DFT results

amorphous indium gallium zinc oxide with an atomic ratio of In:Ga:Zn = 1:2:1, O atom (bonded to 1 In, 1 Ga and 1 Zn; 2.87 Å from the defect) at an O vacancy holding one H (charge -1; as H on metal; the missing O was bonded to 1 In and 2 Ga; nearest metals In at 1.6 Å, Ga at 1.7 Å, Ga at 2.0 Å, Zn at 3.4 Å and In at 3.8 Å) | LAK on r²SCAN geometries (remark: such values missed their lab check; a learned potential made the glass; metals trap two of the electrons, and in HSE06 such forms are almost never as stable as charge +1) | ¹⁷O quadrupole coupling constant (C_Q) 5.72 MHz
cyclo-BBB adsorption structure on Ru(10-15) | RPBE//rev-vdW-DF2 (remark: the same calculation in rev-vdW-DF2 missed its lab check) | formation energy referenced to gas-phase BH3 and H2 -3.53 eV
diamond cubic elemental silicon, defect pair of N in an interstitial position and C in an interstitial position, charge -1, Cs symmetry, local vibrational mode: the 2nd highest of 6 | r2SCAN | harmonic wavenumber 1019 1/cm | harmonic vibrational frequency (64-site supercell, single k-point) 1021 1/cm | harmonic wavenumber after ¹⁴N → ¹⁵N isotopic substitution at the defect N atom 993 1/cm | harmonic frequency with ¹³C substituted for ¹²C at the defect C atom 1014 1/cm | harmonic wavenumber for ²⁸Si → ³⁰Si substitution at a site 1.71 Å from the N atom of the defect 1016 1/cm
two H at a single O vacancy site in amorphous In Ga Zn oxide with In, Ga and Zn in the atomic ratio 5:1:3, mean over sites, Fermi level at the conduction band minimum, against ½O2 and ½H2 | HSE06 (remark: a learned potential made the glass; not checked against measurements) | defect formation energy, q = +2 1.70 eV | defect formation energy, q = 0 3.60 eV
transfer of one H atom from adsorbed Cp to the Ir(211) surface to leave adsorbed cyclo[CCHCHCHCH] | harmonic transition-state theory on optB88-vdW//rev-vdW-DF2 (remark: the same calculation in rev-vdW-DF2 missed its lab check on barriers) | log₁₀ of the forward rate constant kf (s⁻¹) at 200 °C 1.2 | log₁₀ of the forward rate constant kf (s⁻¹) at 300 °C 3.4 | log₁₀ of the forward rate constant kf (s⁻¹) at 400 °C 4.9 | log10 of the reverse rate coefficient in s⁻¹ per surface site at 300 °C, for unit coverages of the reacting species 4.1
corundum (aluminum(III) oxide), native O interstitial, charge +2, spin 1, about C1 symmetry, nucleus: O with 1 O at 1.33 Å and 1 Al at 1.87 Å, part of the defect and with the most spin | PBEsol on HSE06 geometries (remark: a lower, rearranged state exists; the ground state is unsure) | isotropic hyperfine parameter a for ¹⁷O -37.5 MHz | ¹⁷O axial hyperfine parameter b with A∥ = a + 2b -25.5 MHz | oxygen-17 quadrupole coupling constant (QCC) -12.6 MHz | Voronoi spin population of the atom 0.633 electrons
isolated Pb atom on suspended single-layer h-BN containing a hexavacancy whose 6 edge atoms are each passivated by one H | HSE06+rVV10 on r²SCAN+rVV10 geometries (remark: not checked against measurements; assumes that the spin changes freely) | barrier to cross the sheet from its landing position 1.34 eV
the reaction NH3* → NH2* + H* on Al-terminated RuAl(100) | harmonic transition-state theory on r²SCAN+rVV10//rev-vdW-DF2 (remark: the same calculation in rev-vdW-DF2 missed its lab check on barriers) | log₁₀ of the forward rate constant kf (s⁻¹) at 200 °C 2.8 | log₁₀ of the forward rate constant kf (s⁻¹) at 300 °C 4.5 | log₁₀ of the forward rate constant kf (s⁻¹) at 400 °C 5.6 | log10 of the reverse rate coefficient in s⁻¹ per surface site at 300 °C, for unit coverages of the reacting species 3.0 | log10 of the reaction probability per gas-surface collision at 300 °C -2.7
aqueous conversion of [Co(HPO4)(H2O)5]⁺ (octahedral, singlet, ligand bound by 1 phosphoryl O, protonated at phosphoryl O) to [Co(H2PO4)(OH)(H2O)4]⁺ (octahedral, quintet, ligand bound by 1 phosphoryl O, protonated at phosphoryl O ×2), balanced by liquid water; ligand, in any protonation state: phosphate | r²SCAN-D4/SMD//B3LYP-D4 with no outer waters (remark: not checked against measurements) | standard Gibbs energy change (ΔG°, 25 °C) 7.5 kJ mol⁻¹
amorphous SiO2 with 4.1 OH per nm², band of the antisymmetric C-H stretch of CH3 bonded to N (mixed with the antisymmetric C-H stretch of CH3 bonded to Si; the lower in wavenumber of 2 such; one mode per cell) at the reacting site before the step O-H* + O-SiMe2(NMe2)* → (O)2SiMe2* + HNMe2 (earlier: SiMe2(NMe2)2 binds at O-H and loses NMe2 as HNMe2), 1.5 nm² cell | PBEsol (remark: such values missed their lab check in r2SCAN+rVV10; one small patch, and a learned potential made the glass) | harmonic wavenumber 3033 1/cm
ZnO (wurtzite), Mg content 4.17% of cation sites, stress-free, one quasi-random Zn46Mg2O48 cell, single domain | LDA (remark: the same calculation in r2SCAN+rVV10 missed its lab check) | piezoelectric charge constant d33 11.9 pm/V | piezoelectric charge constant d31 -6.0 pm/V | piezoelectric charge constant d15 -13.9 pm/V | d33,f with in-plane substrate clamping, along c 5.65 pm/V
pseudomorphic Zn/Al(110) | RPBE (remark: the same calculation in r2SCAN+rVV10 missed its lab check on wetting; two layers have merged into one denser, buckled layer) | formation energy per atom of monolayer 3 relative to the unstrained bulk metal 0.00 eV
electron-impact cracking of CH3CHF gas to CH3CF⁺ + H + 2e⁻, parent molecule: 1-fluoroethyl radical | CCSD(T)//ωB97X-D3(BJ) (remark: not checked against measurements) | Eth (thermochemical, 0 K) 12.74 eV
cyclo-CH2CH2CH2CHCH adsorption structure on Rh(211) | detailed balance with unit sticking on r²SCAN+rVV10//rev-vdW-DF2 (remark: the same calculation in rev-vdW-DF2 missed its lab check on binding energies; the slab's lower magnetic state isn't used) | desorption rate constant at 200 °C, log10(k/s⁻¹) -5.6 | desorption rate constant at 300 °C, log10(k/s⁻¹) -1.7 | desorption rate constant at 400 °C, log10(k/s⁻¹) 1.1
reduced-density amorphous InGaZnO4 (ρ = 4.75 g cm⁻³), O atom (bonded to 1 In and 2 Zn; 3.37 Å from the defect) at an O vacancy (charge +2; the missing O was bonded to 1 In and 2 Zn; nearest metals In at 2.3 Å, Zn at 2.5 Å, Zn at 2.8 Å, Ga at 3.2 Å and Ga at 3.4 Å) | LAK on r²SCAN geometries (remark: such values missed their lab check; a learned potential made the glass) | ¹⁷O quadrupole coupling constant (C_Q) 5.38 MHz
a bilayer of α-In2Se3 (fourfold side up) on α-In2Se3 (fourfold side down) sliding from AbBcA BaCcB to AbBcA CbAaC stacking, at -4% biaxial strain, sites lettered from the bottom, anions in capitals | optB86b-vdW (remark: the same calculation in r2SCAN+rVV10 missed its lab check; a layer's own planes slip at some shifts, so it may keep its form only by symmetry; sensitive to the choice of valence shells) | width of a shear domain wall in the Frenkel–Kontorova model 3.62 nm
amorphous indium gallium zinc oxide with an atomic ratio of In:Ga:Zn = 1:1:2, O atom (bonded to 1 In, 1 Ga and 2 Zn; 3.02 Å from the defect) at an O vacancy holding one H (charge -1; as H on metal; the missing O was bonded to 1 In, 1 Ga and 2 Zn; nearest metals Zn at 1.9 Å, Zn at 1.9 Å, In at 2.5 Å, Ga at 2.9 Å and In at 3.4 Å) | HSE06 on r²SCAN geometries (remark: such values missed their lab check; a learned potential made the glass; it may ionize in a larger cell; metals trap two of the electrons, and in HSE06 such forms are almost never as stable as charge +1; includes a lasting rearrangement of the glass) | ¹⁷O quadrupole coupling constant (C_Q) 3.55 MHz
neutral Zr atom interacting with a neutral Ta atom in vacuum, lowest electronic state found, head-on collision, by centre-of-mass energy | scalar-relativistic ωB97M-V (remark: not checked against measurements) | minimum approach distance at an energy of 300 eV 0.935 angstrom | minimum approach distance at an energy of 1000 eV 0.699 angstrom | minimum approach distance at an energy of 3000 eV 0.516 angstrom
amorphous In-Ga-Zn oxide (In:Ga:Zn = 1:3:2), Ga atom (bonded to 4 O; 2.43 Å from the defect) at interstitial H (charge +1; as a hydroxyl; nearest metals Zn at 2.4 Å, Ga at 2.4 Å, In at 2.7 Å, Zn at 3.1 Å and In at 3.1 Å) | HSE06 on r²SCAN geometries (remark: such values missed their lab check; a learned potential made the glass) | ⁷¹Ga quadrupolar coupling constant C_Q -16.5 MHz
Sb⁺ + NH2⁻ ion-pair channel in electron collisions with gas-phase Sb(NH2) | ωB97M-V//ωB97X-D3(BJ) (remark: not checked against measurements; a ground state's spin is unsure; an atom's spin-orbit lowering may be too small) | Eth (thermochemical, 0 K) 10.30 eV
parallel bilayer of ZrS2 on GaSe midway between AbbA BcA and AbbA CaB stacking, sites lettered from the bottom, anions in capitals, strained to a common lattice | optB86b-vdW (remark: not checked against measurements; sensitive to the choice of valence shells) | ΔE relative to the AbbA BcA configuration 19.72 meV per unit cell | vdW gap d_vdW (atomic plane to atomic plane) 3.198 angstrom
2-atom antimony cluster on the (110) surface of molybdenum, lowest form found, unreacted with the surface | r²SCAN+rVV10 (remark: this method missed its lab check) | energy released per atom when isolated adatoms aggregate into the cluster (positive if exothermic) -0.12 eV | adatom detachment energy (one atom, final state an isolated adatom) -0.23 eV | per-atom atomization energy of the supported cluster, to free atoms and the bare surface 4.75 eV
the gas-phase dissociative ionization e⁻ + GeMeF3 → GeMeF2 + F⁺ + 2 e⁻ | r²SCAN-D4//ωB97X-D3(BJ) (remark: not checked against measurements) | Eth (thermochemical, 0 K) 22.95 eV
hydroxylated monoclinic ZrO2(-111), with 4.5 bridging OH per nm², reaction O-H* + Ru(EtCp)2 → O-Ru(EtCp)* + EtCpH (Ru(EtCp)2 = bis(ethylcyclopentadienyl)ruthenium) at a full inhibitor layer of acetic acid (bound by AcOH + OH* → C2H3O2* + H2O; 4.5 per nm²), less one molecule per cell,, 1.33 nm² cell | ωB97M-V//r²SCAN+rVV10 (remark: not checked against measurements) | energy of the transition state with respect to the separated reactants 2.13 eV | ETS − EIS, with the adsorbed state as initial state (IS) 3.46 eV | increase in TS energy caused by the inhibitor, relative to the uninhibited surface, each at its best site 1.12 eV | reaction energy before product desorption, relative to the separated reactants 1.09 eV | reaction energy from the separated reactants to the separated products 1.49 eV